DFT results

r2SCAN run on FePt3Ni12 [Fmmm], Au substituting for Ni (next to 8 Ni and 4 Pt), 1 in 24 finished: density of states within about 0.4 eV of the Fermi energy = 0.936 states/eV per atom, DOS spin polarization near E_F = -66.85 %, total spin magnetic moment of the cell = 26.57 μB, maximum site-projected spin moment = 3.264 μB
HSE12 run on rhombohedral Ti4MoC4N [No. 166] finished: density of states within about 0.4 eV of the Fermi energy = 0.230 states/eV per atom
TM run on tetragonal CaPd2In7 [No. 139] finished: density of states within about 0.4 eV of the Fermi energy = 0.380 states/eV per atom
SG4 run on orthorhombic Ru2Si [No. 62] finished: density of states within about 0.4 eV of the Fermi energy = 0.794 states/eV per atom
PBEsol run on CrFeIr2 [Pmm2], neutral Ir-on-Cr antisite, 32-atom cell (remark: doubtful: the cells may be in different spin or electronic states, so their differences needn't come from the stated change) finished: density of states within about 0.4 eV of the Fermi energy = 0.896 states/eV per atom
PBEsol run on orthorhombic ordered Hf0.5Zr0.5IrSn [No. 31] finished: density of states within about 0.4 eV of the Fermi energy = 0.490 states/eV per atom, enthalpy of mixing ΔH_mix from the Pnma end members HfIrSn and ZrIrSn = -0.087 meV atom⁻¹
LAK run on Sn5Se7 [C2/m] (remark: doubtful) finished: density of states within about 0.4 eV of the Fermi energy = 0.199 states/eV per atom
r2SCAN run on Heusler DyPd2Sn, Ga replacing Sn (Ga_Sn), 1-in-8 replacement (remark: doubtful: the cells may be in different spin or electronic states, so their differences needn't come from the stated change) finished: density of states within about 0.4 eV of the Fermi energy = 1.273 states/eV per atom, DOS spin polarization near E_F = -63.04 %, total spin magnetic moment of the cell = 38.53 μB
PBEsol run on tetragonal LaY4Cu5 [No. 123] finished: density of states within about 0.4 eV of the Fermi energy = 0.777 states/eV per atom
GAM run on hexagonal K2Mo3As3 [No. 187], neutral H interstitial (H_i), periodic cell with 32 atoms finished: density of states within about 0.4 eV of the Fermi energy = 0.454 states/eV per atom
MS-PBEl run on Ta2GaC MAX phase [No. 194], Na replacing Ta (Na_Ta), 1-in-16 replacement finished: density of states within about 0.4 eV of the Fermi energy = 0.323 states/eV per atom
HSE06 run on FeNiZn2 [P4mm] finished: density of states within about 0.4 eV of the Fermi energy = 0.288 states/eV per atom, DOS spin polarization near E_F = -28.95 %, maximum site-projected spin moment = 3.196 μB
MS-B86bl run on monoclinic Ga3SiSn4Bi4 [No. 8] finished: density of states within about 0.4 eV of the Fermi energy = 0.489 states/eV per atom
r2SCAN run on orthorhombic Fe3B finished: density of states within about 0.4 eV of the Fermi energy = 0.476 states/eV per atom, DOS spin polarization near E_F = -40.79 %, maximum site-projected spin moment = 2.689 μB
WC run on monoclinic CaIn3Bi2 [No. 15] finished: density of states within about 0.4 eV of the Fermi energy = 0.407 states/eV per atom
r2SCAN run on monoclinic Ca3LaPt8 [No. 8], Sr replacing Ca (Sr_Ca) (next to 4 Ca and 12 Pt), 1-in-9 replacement finished: density of states within about 0.4 eV of the Fermi energy = 0.566 states/eV per atom